DFT results

With DFT-PBEsol, we obtain for the band of the symmetric Si-Cl stretch of Cl bonded to Si (mixed with the skeletal bend at SiH bonded to two Cl and O; one mode per cell) at the reacting site after the step O-H* + SiHCl3 → O-SiHCl2* + HCl on amorphous SiO2 with 4.1 OH/nm² (computational cell 1.5 nm² in area) (remark: one small patch, and a learned potential made the glass; the product may have lower forms) an avg. bond length (stretching bonds) of 2.058 angstrom. Calculations on the band of the N-H stretch of NH bonded to Hf and Si (one mode per cell) at the reacting site after the step N-H* + HfCl4 → N-HfCl3* + HCl on Si(100)-(2×1) with coadsorbed NH2 and H (one pair per dimer, all NH2 along one edge of the dimer row) (computational cell 1.2 nm² in area) with r2SCAN+rVV10 (remark: the product may have lower forms) yield an avg. bond length (stretching bonds) of 1.021 angstrom and an axial component of the bond's Cartesian interatomic force constant of 39.5 eV/Å².